Simulation summary

According to rev-vdW-DF2, the reaction SiHOH* → SiOH* + H* on Si-terminated Mo3Si(110) has a breaking Si-H bond distance at the TS of 2.46 Å, an abs(ν_imag) at the TS, rigid slab of 424 cm^-1, a net atomic Bader charges summed over the adsorbate in the transition state of -0.31 e and a zero-point energy contribution to the forward activation barrier of -0.07 eV.

At the rev-vdW-DF2 level, cyclo[CH(SiH2)CHCHCHCH]* → cyclo[CH(SiH)CHCHCHCH]* + H* on the Si-terminated (111) surface of CoSi2 shows a breaking Si-H bond distance at the TS of 1.96 Å, an abs(ν_imag) at the TS, rigid slab of 146 cm^-1, a net atomic Bader charges summed over the adsorbate in the transition state of -0.22 e and a zero-point energy contribution to the forward activation barrier of -0.03 eV.

According to rev-vdW-DF2, the reaction cyclo[C(CH2CH3)(SiH2)CHCHCHCH]* → cyclo[C(CH2CH3)(SiH)CHCHCHCH]* + H* on Ni/Si-terminated NiSi(010) (axes b < a < c) has a breaking Si-H bond distance at the TS of 1.78 Å, an abs(ν_imag) at the TS, rigid slab of 352 cm^-1, a net atomic Bader charges summed over the adsorbate in the transition state of -1.20 e and a zero-point energy contribution to the forward activation barrier of -0.05 eV.

At the rev-vdW-DF2 level, *SiHBr → *SiBr + *H on C54-TiSi2(111) (Si-terminated) shows a breaking Si-H bond distance at the TS of 2.32 Å, an abs(ν_imag) at the TS, rigid slab of 440 cm^-1, a net atomic Bader charges summed over the adsorbate in the transition state of -0.63 e and a zero-point energy contribution to the forward activation barrier of -0.08 eV.

At the rev-vdW-DF2 level, the elementary step Si3H8* + * → SiH3SiH2SiH2* + H* on NiSi2(111) with Si termination shows a breaking Si-H bond distance at the TS of 1.70 Å, an abs(ν_imag) at the TS, rigid slab of 387 cm^-1, a net atomic Bader charges summed over the adsorbate in the transition state of -0.22 e and a zero-point energy contribution to the forward activation barrier of -0.07 eV.

According to rev-vdW-DF2, the reaction SiHCH2CHCH2* → SiCH2CHCH2* + H* on Si-terminated PtSi(011) (axes b < a < c) has a breaking Si-H bond distance at the TS of 1.73 Å, an abs(ν_imag) at the TS, rigid slab of 202 cm^-1, a net atomic Bader charges summed over the adsorbate in the transition state of -0.79 e and a zero-point energy contribution to the forward activation barrier of -0.09 eV.

According to rev-vdW-DF2, the reaction SiHCl2* → SiCl2* + H* on Si-terminated IrSi(011) (axes b < a < c) (remark: a lower path, on which other bonds change too, may exist) has a breaking Si-H bond distance at the TS of 3.04 Å, an abs(ν_imag) at the TS, rigid slab of 714 cm^-1, a net atomic Bader charges summed over the adsorbate in the transition state of 0.11 e and a zero-point energy contribution to the forward activation barrier of -0.03 eV.

According to rev-vdW-DF2, *SiHCl → *SiCl + *H over Ru(0001) has a breaking Si-H bond distance at the TS of 2.19 Å, an abs(ν_imag) at the TS, rigid slab of 270 cm^-1 and a net atomic Bader charges summed over the adsorbate in the transition state of 0.28 e.

According to rev-vdW-DF2, the reaction SiH3* → SiH2* + H* on Si-terminated TaSi2(10-12) has a breaking Si-H bond distance at the TS of 2.19 Å, an abs(ν_imag) at the TS, rigid slab of 434 cm^-1, a net atomic Bader charges summed over the adsorbate in the transition state of -0.59 e and a zero-point energy contribution to the forward activation barrier of -0.10 eV.

At the rev-vdW-DF2 level, the reaction SiH2Br2* → SiHBr2* + H* on Si-terminated tetragonal WSi2(112) shows a breaking Si-H bond distance at the TS of 1.66 Å, an abs(ν_imag) at the TS, rigid slab of 165 cm^-1, a net atomic Bader charges summed over the adsorbate in the transition state of -0.28 e and a zero-point energy contribution to the forward activation barrier of -0.06 eV.

According to rev-vdW-DF2, the reaction SiH4* + Cl* → SiH3* + HCl* on Co/Si-terminated CoSi(100) precovered with 8.5 Cl per nm² (surface cell area 1.17 nm²) (remark: the barrier may be too high, as the path starts above the reactants' lowest state; the surface itself rearranges; the layer rearranges into a higher form than its reference, and a lower one may exist) has a breaking Si-H bond distance at the TS of 2.19 Å, a dTS(H-Cl), forming bond of 1.43 Å, an abs(ν_imag) at the TS, rigid slab of 88 cm^-1, a net atomic Bader charges summed over the adsorbate in the transition state of 0.00 e and a zero-point energy contribution to the forward activation barrier of -0.03 eV.

At the rev-vdW-DF2 level, hydrogen loss from adsorbed SiH2F (SiH2F* → SiHF* + H*) on the Mo/Si-terminated (110) slab of tetragonal MoSi2 shows a breaking Si-H bond distance at the TS of 2.69 Å, an abs(ν_imag) at the TS, rigid slab of 63 cm^-1, a net atomic Bader charges summed over the adsorbate in the transition state of -0.45 e and a zero-point energy contribution to the forward activation barrier of -0.07 eV.